Computed values

Compound, System, Functional, Remark, Result
amorphous InGaZnO4 of low density (4.75 g/cm³), "Ga atom (bonded to 4 O; 3.19 Å from the defect) at interstitial H (charge -1; as H on metal; nearest metals In at 1.9 Å, In at 1.9 Å, Ga at 3.2 Å, Ga at 3.2 Å and Zn at 3.3 Å)", LAK on r²SCAN geometries, such values missed their lab check; a learned potential made the glass; usually not the lowest form at this charge; includes a lasting rearrangement of the glass, quadrupole coupling C_Q of ⁷¹Ga 16.3 MHz
gaseous Zn(CF3)2, name: bis(trifluoromethyl)zinc, ωB97M-V//ωB97X-D3(BJ), -, Zn 4s share of the extra electron's orbital in the relaxed anion 45 %; C 2s share of the extra electron's orbital in the relaxed anion 12 %; C 2p share of the extra electron's orbital in the relaxed anion 10 %; F 2p share of the extra electron's orbital in the relaxed anion 4 %; share of the extra electron's orbital in the relaxed anion that lies outside the free atoms' occupied shells 28 %; root-mean-square radius of the extra electron's orbital in the relaxed anion 2.0 Å
bare α-Al2O3(0001) slab, "ordered monolayer of the amine C12H27N (R-NH2 → RNH2*, R = dodecyl), grafting density 2.56 molecules/nm², 1 per simulation cell", optB88-vdW on rev-vdW-DF2 geometries, this kind of calculation missed its lab check; such changes were mostly too negative, "change in work function on coating (the step in the vacuum level, with no band bending) -1.75 eV"
"polar orthorhombic (Pca21) HfO2 with Al on 6.25% of the cation sites, compensating vacancies on 1.56% of the O sites and uncompensated vacancies on 1.56% of the O sites", "stress-free, one quasi-random Hf30Al2O62 cell, uniform polarization reversal through the tetragonal structure", HSE06 on r²SCAN+rVV10 geometries, the tetragonal structure is distorted, calculated band gap (at the transition state) 2.1 eV